Computed values

According to PET-OMAD-S (machine-learned potential), CsVOBr2Cl2 [C2, monoclinic] has a Θ_D (elastic) of 105.5 K. At the DFT (PBEsol) level, ScZn2Si [P4/mmm, tetragonal] shows a Θ_D (elastic) of 474.0 K. According to DFT-LDA, Cd3ZnS3Se [R3m, rhombohedral] has a Θ_D (elastic) of 238.0 K. According to DFT (PBEsol), RbAuSe2 [P4/mbm, tetragonal] has a Θ_D (elastic) of 144.9 K. According to HSE06 hybrid DFT, Ba4N2FBr [R-3m] has a Θ_D (elastic) of 221.0 K. According to DFT (PBEsol), CaLa2SnO6 [R3, rhombohedral] has a Θ_D (elastic) of 400.0 K. At the DFT-LDA level, ZrAlC2 [P4/mmm] shows a Θ_D (elastic) of 688.8 K. At the SOGGA level, Rb5H4Cl [Immm, orthorhombic] shows a Θ_D (elastic) of 191.3 K.